First-principles data

HCOOH* → COOH* + H* on Rh(211) already carrying 9.4 × 10¹⁴ CO/cm² (1.07 nm² surface supercell) was studied in harmonic transition-state theory on r²SCAN+rVV10//rev-vdW-DF2 (remark: the same calculation in rev-vdW-DF2 missed its lab check on clean surfaces' barriers; the barrier may be too high, as the path starts above the reactants' lowest state; the slab's lower magnetic state isn't used), where its lg(k_fwd/s⁻¹) at 200 °C equals 3.3, its lg(k_fwd/s⁻¹) at 300 °C equals 4.9 and its lg(k_fwd/s⁻¹) at 400 °C equals 6.0.
Within HSE06 ΔSCF on r²SCAN+rVV10 geometries, a C atom (bonded to 3 H and Si; one of 3 alike) of intact adsorbed SiHMe3 on bare (0001) face of beta-Si3N4 (adsorbed at an areal density of 0.67/nm²) (remark: not checked against measurements; the surface is metastable, as it has a lower form; at best metastable, as a reacted form is lower) is found to have a core-level C 1s binding-energy shift (relative to C bonded to 3 H and Si in gaseous SiHMe3) of 0.20 eV.
gaseous CrO(OH) (name: hydroxooxochromium) was studied in binary-encounter-Bethe (BEB) theory on G0W0 levels//ωB97X-D3(BJ) (remark: not checked against measurements), where its maximum total electron-impact ionization cross section equals 7.50 Å² and its peak position of the electron-impact ionization cross section equals 96 eV.
Within r²SCAN on rescaled RPBE geometries, the bound vacancy–bromine pair in cubic Ni (space group Fm-3m, No. 225) (ferromagnetic, equilibrium vacancy concentration, p(Br2) = 1 bar, assuming no compound formation) (remark: not checked against measurements; this functional tends to overestimate metals' moments) is found to have a log10 of the bromine solubility (atoms per host atom) at 100 °C of -41.8, a log10 of the bromine solubility (atoms per host atom) at 400 °C of -24.8 and a log10 of the bromine solubility (atoms per host atom) at 800 °C of -16.9.
The reaction C-C + HBr → C-Br + H-C of one molecule with one C-C bond in a-C:H (36 at.% H, C96H54) (for one 1.58 Å bond taken as typical, between an attacked C with 2 H and 2 C nearest neighbours and a leaving C with 1 H and 3 C at 101°, 106° and 113° to the bond) was studied in r²SCAN on r²SCAN+rVV10 geometries (remark: barely checked against measurements; the glass is a bond-switching model; probably about 0.2 eV too low, to judge by coupled cluster on molecules; the highest of 2 saddles), where its transition-state energy relative to the gas-phase molecule and pristine glass equals 2.85 eV and its ΔE‡ relative to the molecule's lowest minimum beside the bond equals 1.69 eV.
Within r²SCAN+rVV10, Mn_1 on clean MgO(100) (remark: this method missed its lab check on metal adatoms) is found to have an energy of adsorption from the free atom (negative for stable adsorption) of -0.977 eV.
Within r²SCAN, an O atom (bonded to 3 In and 1 Zn; 3.35 Å from the defect) at an O vacancy (charge 0; the missing O was bonded to 4 In; nearest metals In at 1.8 Å, In at 1.9 Å, In at 2.3 Å, In at 2.8 Å and Zn at 3.8 Å) in amorphous In-Ga-Zn oxide (In:Ga:Zn = 3:1:1) (remark: not checked against measurements; a learned potential made the glass; the structure isn't a minimum in HSE06; includes a lasting rearrangement of the glass; with the core hole its sign may differ) is found to have an initial-state O 1s core-level shift (CLS) from the mean O binding energy in the defect-free film of 0.71 eV and an initial-state chemical shift of the O 1s XPS binding energy from the same atom's defect-free value of 0.14 eV.
the gas-phase dissociation AsH2(hmds) → AsH2 + hmds (hmds: bis(trimethylsilyl)amido) was studied in ωB97M-V//ωB97X-D3(BJ) (remark: not checked against measurements), where its bond dissociation energy at 0 K equals 2.91 eV.
the ligand redistribution RuF5(g) + BCl3(g) → RuClF4(g) + BCl2F(g) was studied in CCSD(T)//ωB97X-D3(BJ) (remark: not checked against measurements), where its reaction enthalpy ΔHr (298 K) equals -130.8 kJ/mol.
The band of the Ru-C stretch of CH bonded to two C and Ru (mixed with the skeletal bend at C bonded to three C and Ru; skeletal bend at CH bonded to two C and Ru; 5 modes per cell) at the reacting site after the step Ru(EtCp)2 → C14H17Ru* + H* (Ru(EtCp)2 dissociates at a C-H bond of an ethyl's CH3) on iridium(111) carrying a quarter monolayer of oxygen in fcc hollows, (2×2) (1.0 nm² supercell) was studied in r²SCAN+rVV10 (remark: not checked against measurements; the product may have lower forms), where its out-of-plane IR intensity per cell equals 8.0 km/mol.
a free-standing (001) slab of monoclinic (P21/c) ZrO2 with 6 cation layers (2×1 cell, bare, 1 Be_Zr + 1 V_O per 54 Å² cell, dopants in the second cation layer) was studied in r²SCAN on r²SCAN+rVV10 geometries (remark: not checked against measurements), where its dopant solution energy per Be atom, wurtzite BeO consumed and monoclinic ZrO2 released equals 1.751 eV per Be and its Δ(E_vac,near − E_vac,far) on doping (faces near to and far from the dopants) equals -0.04 eV.
Within LAK on r²SCAN geometries, a Ga atom (bonded to 4 O; 2.41 Å from the defect) at interstitial H (charge +1; as a hydroxyl; nearest metals Ga at 2.2 Å, Ga at 2.4 Å, Ga at 2.6 Å, Ga at 3.1 Å and Zn at 3.3 Å) in amorphous Ga-Zn oxide (Ga:Zn = 2:1) (remark: such values missed their lab check; a learned potential made the glass) is found to have a ⁷¹Ga QCC (C_Q) of -14.7 MHz.